DFT results

Bi₂CuAg₅ (space group Pm, monoclinic); PET-MAD-S 1.6 (machine-learned potential) (remark: without LO-TO splitting); highest optical phonon frequency at Γ 138 cm⁻¹
Al₂Ga₃InSb₆ (space group Cm, monoclinic); MACE-MPA-0 (machine-learned potential); shear modulus (VRH average) 23.83 GPa; modulus of elasticity (Hill average) 61.42 GPa
SnCd₇S₄Se₄ (space group Cmmm, orthorhombic); MACE-MPA-0 (machine-learned potential); compression modulus 61 GPa
ordered Ta₀.₄Nb₀.₆N (space group C2/m, monoclinic), at 2 GPa; r2SCAN; first-shell N bond distance (max.) 2.264 Å; relative volume change -0.617 %